Simulation summary

Task: estimate the r2SCAN+U+rVV10 result for CuAs2O6 [C2/m].
Answer: formation energy from the elements -1.28 eV atom⁻¹

Q: What does r²SCAN give for Mo4Cr5 [I4/mmm] (no spin)?
A: The formation energy from the elements is 0.24 eV atom⁻¹.